Computed values

crystal, symmetry, system, functional, length of the most stretched Be–Te bond at 27.5% tensile strain [Å], length of the most stretched Be–Te bond at 30% tensile strain [Å], length of the most stretched Be–Te bond at 32.5% tensile strain [Å]
BeTe, F-43m, "in tension along [110], other stresses relaxed", r²SCAN, 2.809, 2.848, 2.888